Calculated properties

Formula & System & Theory & Remark & Result \\
\hline
amorphous In-Ga-O with In:Ga = 1:1 & In atom (with a share of the trapped electrons; neighbours O at 2.12, 2.32, 2.37, 2.42 and 2.51 Å; nearest metal In at 2.93 Å; 1.87 Å from the defect) at an O vacancy holding one H (charge -1; as H on metal; the missing O was bonded to 3 In; nearest metals In at 1.7 Å, In at 1.9 Å, In at 2.4 Å, Ga at 3.4 Å and In at 3.4 Å) & r²SCAN & not checked against measurements; a learned potential made the glass; metals trap two of the electrons, and in HSE06 such forms are almost never as stable as charge +1; without the cell's charged background, about 0.2 eV higher per unit of positive charge; with the core hole its sign may differ & initial-state In 1s core-level shift (CLS) from the mean In binding energy in the defect-free film 0.39 eV; initial-state indium 1s core-electron binding energy minus that of the same atom without the defect 0.28 eV \\
a-InGaZnO$_{4}$ (cooling rate 3 K/ps) & In atom (bonded to 6 O; 2.60 Å from the defect) at interstitial H (charge +1; as a hydroxyl; nearest metals Ga at 2.5 Å, Ga at 2.6 Å, In at 2.6 Å, In at 2.7 Å and In at 2.7 Å) & r²SCAN & not checked against measurements; a learned potential made the glass; without the cell's charged background, about 0.2 eV higher per unit of positive charge; with the core hole its sign may differ & initial-state In 1s core-level shift (CLS) from the mean In binding energy in the defect-free film -0.23 eV; initial-state indium 1s core-electron binding energy minus that of the same atom without the defect 0.26 eV \\
amorphous In-Ga-Zn oxide (In:Ga:Zn = 3:1:2) & In atom (neighbours O at 2.05, 2.22, 2.33, 2.44 and 2.63 Å; H at 1.70 Å; nearest metal Zn at 3.05 Å; 1.7 Å from the defect) at interstitial H (charge -1; as H on metal; nearest metals In at 1.7 Å, Ga at 1.9 Å, Zn at 2.9 Å, Ga at 3.0 Å and Ga at 3.2 Å) & r²SCAN & not checked against measurements; a learned potential made the glass; usually not the lowest form at this charge; without the cell's charged background, about 0.2 eV higher per unit of positive charge; with the core hole its sign may differ & initial-state In 1s core-level shift (CLS) from the mean In binding energy in the defect-free film 0.45 eV; initial-state indium 1s core-electron binding energy minus that of the same atom without the defect -0.33 eV \\
amorphous oxide with a metal composition of In:Ga:Zn = 4:1:1 & In atom (bonded to 5 O; 1.79 Å from the defect) at an O vacancy holding one H (charge -1; as H on metal; the missing O was bonded to 2 In and 1 Ga; nearest metals In at 1.7 Å, In at 1.8 Å, In at 2.1 Å, In at 3.0 Å and In at 3.6 Å) & r²SCAN & not checked against measurements; a learned potential made the glass; it may ionize in a larger cell; metals trap two of the electrons, and in HSE06 such forms are almost never as stable as charge +1; without the cell's charged background, about 0.2 eV higher per unit of positive charge; with the core hole its sign may differ & initial-state In 1s core-level shift (CLS) from the mean In binding energy in the defect-free film 0.24 eV; initial-state indium 1s core-electron binding energy minus that of the same atom without the defect 0.39 eV \\
amorphous In-Zn-O with In:Zn = 1:3 & In atom (bonded to 5 O; 2.78 Å from the defect) at interstitial H (charge +1; as a hydroxyl; nearest metals Zn at 2.2 Å, Zn at 2.3 Å, In at 2.7 Å, In at 2.8 Å and Zn at 2.9 Å) & r²SCAN & not checked against measurements; a learned potential made the glass; without the cell's charged background, about 0.2 eV higher per unit of positive charge; with the core hole its sign may differ & initial-state In 1s core-level shift (CLS) from the mean In binding energy in the defect-free film 0.00 eV; initial-state indium 1s core-electron binding energy minus that of the same atom without the defect 0.03 eV \\
amorphous oxide with a metal composition of In:Ga:Zn = 1:2:1 & In atom (bonded to 6 O; 3.25 Å from the defect) at interstitial H (charge -1; as a hydroxyl; nearest metals Ga at 2.4 Å, In at 2.5 Å, Ga at 3.0 Å, In at 3.3 Å and Ga at 3.3 Å) & r²SCAN & not checked against measurements; a learned potential made the glass; metals trap two of the electrons, and in HSE06 such forms are almost never as stable as charge +1; includes a lasting rearrangement of the glass; without the cell's charged background, about 0.2 eV higher per unit of positive charge; with the core hole its sign may differ & initial-state In 1s core-level shift (CLS) from the mean In binding energy in the defect-free film -1.07 eV; initial-state indium 1s core-electron binding energy minus that of the same atom without the defect -0.33 eV \\
amorphous In-Zn-O with In:Zn = 2:1 & In atom (bonded to 6 O; 2.66 Å from the defect) at interstitial H (charge +1; as a hydroxyl; nearest metals In at 2.4 Å, In at 2.7 Å, In at 2.8 Å, In at 2.9 Å and In at 3.3 Å) & r²SCAN & not checked against measurements; a learned potential made the glass; without the cell's charged background, about 0.2 eV higher per unit of positive charge; with the core hole its sign may differ & initial-state In 1s core-level shift (CLS) from the mean In binding energy in the defect-free film -0.06 eV; initial-state indium 1s core-electron binding energy minus that of the same atom without the defect 0.11 eV \\
amorphous oxide with a metal composition of In:Ga:Zn = 3:2:1 & In atom (bonded to 6 O; 3.66 Å from the defect) at an O vacancy (charge +2; the missing O was bonded to 2 In and 1 Zn; nearest metals In at 2.3 Å, In at 2.6 Å, Zn at 2.8 Å, Ga at 2.9 Å and Ga at 3.4 Å) & r²SCAN & not checked against measurements; a learned potential made the glass; without the cell's charged background, about 0.2 eV higher per unit of positive charge; with the core hole its sign may differ & initial-state In 1s core-level shift (CLS) from the mean In binding energy in the defect-free film 0.24 eV; initial-state indium 1s core-electron binding energy minus that of the same atom without the defect -0.01 eV \\
amorphous oxide with a metal composition of In:Ga:Zn = 10:1:1 & In atom (bonded to 5 O; 3.61 Å from the defect) at an O vacancy holding one H (charge +1; as H on metal; the missing O was bonded to 3 In; nearest metals In at 2.0 Å, In at 2.3 Å, In at 2.4 Å, In at 3.1 Å and In at 3.6 Å) & r²SCAN & not checked against measurements; a learned potential made the glass; without the cell's charged background, about 0.2 eV higher per unit of positive charge; with the core hole its sign may differ & initial-state In 1s core-level shift (CLS) from the mean In binding energy in the defect-free film -0.14 eV; initial-state indium 1s core-electron binding energy minus that of the same atom without the defect -0.16 eV \\
amorphous oxide with a metal composition of In:Ga:Zn = 1:3:2 & In atom (bonded to 6 O; 2.78 Å from the defect) at interstitial H (charge -1; as a hydroxyl; nearest metals Zn at 2.4 Å, In at 2.7 Å, In at 2.8 Å, Ga at 2.8 Å and Ga at 3.0 Å) & r²SCAN & not checked against measurements; a learned potential made the glass; it may ionize in a larger cell; metals trap two of the electrons, and in HSE06 such forms are almost never as stable as charge +1; without the cell's charged background, about 0.2 eV higher per unit of positive charge; with the core hole its sign may differ & initial-state In 1s core-level shift (CLS) from the mean In binding energy in the defect-free film -0.18 eV; initial-state indium 1s core-electron binding energy minus that of the same atom without the defect -0.03 eV \\
amorphous oxide with a metal composition of In:Ga:Zn = 1:1:2 & In atom (bonded to 5 O; 3.77 Å from the defect) at an O vacancy (charge +2; the missing O was bonded to 1 Ga and 2 Zn; nearest metals Zn at 1.9 Å, Zn at 2.1 Å, Ga at 2.6 Å, Ga at 3.1 Å and Zn at 3.2 Å) & r²SCAN & not checked against measurements; a learned potential made the glass; without the cell's charged background, about 0.2 eV higher per unit of positive charge; with the core hole its sign may differ & initial-state In 1s core-level shift (CLS) from the mean In binding energy in the defect-free film 0.36 eV; initial-state indium 1s core-electron binding energy minus that of the same atom without the defect 0.40 eV \\
amorphous In-Zn oxide (In:Zn = 5:1) & In atom (neighbours O at 2.06, 2.07, 2.13 and 2.16 Å; H at 1.83 Å; nearest metal Zn at 3.04 Å; 1.83 Å from the defect) at an O vacancy holding two H (charge 0; as two H on metals; the missing O was bonded to 3 In; nearest metals In at 2.0 Å, In at 2.1 Å, In at 2.3 Å, In at 2.8 Å and In at 3.3 Å) & r²SCAN & not checked against measurements; a learned potential made the glass; with the core hole its sign may differ & initial-state In 1s core-level shift (CLS) from the mean In binding energy in the defect-free film 0.15 eV; initial-state indium 1s core-electron binding energy minus that of the same atom without the defect 0.29 eV \\
amorphous In-Ga-Zn oxide (In:Ga:Zn = 2:1:2) & In atom (bonded to 5 O; 3.68 Å from the defect) at an O vacancy (charge 0; the missing O was bonded to 1 In, 1 Ga and 1 Zn; nearest metals Ga at 1.6 Å, Zn at 1.6 Å, In at 2.0 Å, In at 3.5 Å and Ga at 3.6 Å) & r²SCAN & not checked against measurements; a learned potential made the glass; with the core hole its sign may differ & initial-state In 1s core-level shift (CLS) from the mean In binding energy in the defect-free film 0.40 eV; initial-state indium 1s core-electron binding energy minus that of the same atom without the defect -0.03 eV \\
amorphous oxide with a metal composition of In:Ga:Zn = 5:1:6 & In atom (bonded to 4 O; to 5 O without the defect; 2.72 Å from the defect) at an O vacancy holding one H (charge -1; as H on metal; the missing O was bonded to 1 In, 1 Ga and 1 Zn; nearest metals Ga at 1.8 Å, Zn at 2.1 Å, In at 2.7 Å, In at 3.0 Å and Zn at 3.0 Å) & r²SCAN & not checked against measurements; a learned potential made the glass; it may ionize in a larger cell; metals trap two of the electrons, and in HSE06 such forms are almost never as stable as charge +1; includes a lasting rearrangement of the glass; without the cell's charged background, about 0.2 eV higher per unit of positive charge; with the core hole its sign may differ & initial-state In 1s core-level shift (CLS) from the mean In binding energy in the defect-free film 0.03 eV; initial-state indium 1s core-electron binding energy minus that of the same atom without the defect 0.29 eV \\
glassy In$_{2}$O$_{3}$ & In atom (bonded to 6 O; to 5 O without the defect; 3.42 Å from the defect) at an O vacancy holding one H (charge +1; as H on metal; the missing O was bonded to 4 In; nearest metals In at 1.8 Å, In at 2.6 Å, In at 2.6 Å, In at 3.6 Å and In at 3.6 Å) & r²SCAN & not checked against measurements; a learned potential made the glass; includes a lasting rearrangement of the glass; without the cell's charged background, about 0.2 eV higher per unit of positive charge; with the core hole its sign may differ & initial-state In 1s core-level shift (CLS) from the mean In binding energy in the defect-free film -0.01 eV; initial-state indium 1s core-electron binding energy minus that of the same atom without the defect -0.26 eV \\
amorphous In-Ga-O with In:Ga = 3:1 & In atom (bonded to 5 O; 3.95 Å from the defect) at interstitial H (charge -1; as H on metal; nearest metals In at 1.8 Å, In at 2.1 Å, In at 3.1 Å, In at 3.5 Å and In at 3.7 Å) & r²SCAN & not checked against measurements; a learned potential made the glass; usually not the lowest form at this charge; without the cell's charged background, about 0.2 eV higher per unit of positive charge; with the core hole its sign may differ & initial-state In 1s core-level shift (CLS) from the mean In binding energy in the defect-free film 0.12 eV; initial-state indium 1s core-electron binding energy minus that of the same atom without the defect -0.04 eV \\
amorphous In-Ga-Zn oxide (In:Ga:Zn = 4:2:3) & In atom (bonded to 5 O; 3.22 Å from the defect) at an O vacancy (charge +2; the missing O was bonded to 3 In and 1 Ga; nearest metals In at 2.0 Å, In at 2.4 Å, In at 2.7 Å, Ga at 2.9 Å and In at 3.2 Å) & r²SCAN & not checked against measurements; a learned potential made the glass; without the cell's charged background, about 0.2 eV higher per unit of positive charge; with the core hole its sign may differ & initial-state In 1s core-level shift (CLS) from the mean In binding energy in the defect-free film -0.01 eV; initial-state indium 1s core-electron binding energy minus that of the same atom without the defect -0.08 eV \\
amorphous oxide with a metal composition of In:Ga:Zn = 2:1:1 & In atom (bonded to 6 O; 3.92 Å from the defect) at an O vacancy (charge 0; the missing O was bonded to 2 Ga and 1 Zn; nearest metals Ga at 1.4 Å, Ga at 1.5 Å, Zn at 2.1 Å, Ga at 2.8 Å and Ga at 3.7 Å) & r²SCAN & not checked against measurements; a learned potential made the glass; with the core hole its sign may differ & initial-state In 1s core-level shift (CLS) from the mean In binding energy in the defect-free film -0.34 eV; initial-state indium 1s core-electron binding energy minus that of the same atom without the defect -0.07 eV \\
amorphous oxide with a metal composition of In:Ga:Zn = 1:1:4 & In atom (neighbours O at 2.07, 2.10, 2.15, 2.21 and 2.21 Å; nearest metal Zn at 3.04 Å), defect-free, quenched sample 2 & r²SCAN & not checked against measurements; a learned potential made the glass & initial-state In 1s core-level shift (CLS) from the mean In binding energy in the defect-free film 0.12 eV \\
amorphous oxide with a metal composition of In:Ga:Zn = 2:2:1 & In atom (bonded to 5 O; 3.29 Å from the defect) at interstitial H (charge +1; as a hydroxyl; nearest metals Zn at 2.5 Å, Zn at 2.7 Å, Ga at 2.8 Å, In at 2.8 Å and In at 2.9 Å) & r²SCAN & not checked against measurements; a learned potential made the glass; without the cell's charged background, about 0.2 eV higher per unit of positive charge; with the core hole its sign may differ & initial-state In 1s core-level shift (CLS) from the mean In binding energy in the defect-free film 0.22 eV; initial-state indium 1s core-electron binding energy minus that of the same atom without the defect 0.12 eV \\
amorphous In-Ga-Zn oxide (In:Ga:Zn = 5:1:3) & In atom (bonded to 5 O and 1 H; to 6 O without the defect; 2.05 Å from the defect) at an O vacancy holding one H (charge +1; as H on metal; the missing O was bonded to 3 In and 1 Zn; nearest metals Zn at 1.8 Å, In at 2.2 Å, In at 2.3 Å, In at 2.5 Å and In at 3.6 Å) & r²SCAN & not checked against measurements; a learned potential made the glass; without the cell's charged background, about 0.2 eV higher per unit of positive charge; with the core hole its sign may differ & initial-state In 1s core-level shift (CLS) from the mean In binding energy in the defect-free film -0.10 eV; initial-state indium 1s core-electron binding energy minus that of the same atom without the defect 0.45 eV \\
amorphous In-Zn-O with In:Zn = 1:5 & In atom (with a share of the trapped electrons; neighbours O at 2.09, 2.18, 2.24 and 2.38 Å; nearest metal In at 2.80 Å; 2.05 Å from the defect) at an O vacancy holding one H (charge -1; as H on metal; the missing O was bonded to 3 In; nearest metals In at 2.1 Å, In at 2.1 Å, In at 2.3 Å, In at 3.5 Å and Zn at 3.5 Å) & r²SCAN & not checked against measurements; a learned potential made the glass; it may ionize in a larger cell; metals trap two of the electrons, and in HSE06 such forms are almost never as stable as charge +1; without the cell's charged background, about 0.2 eV higher per unit of positive charge; with the core hole its sign may differ & initial-state In 1s core-level shift (CLS) from the mean In binding energy in the defect-free film -0.01 eV; initial-state indium 1s core-electron binding energy minus that of the same atom without the defect -0.18 eV \\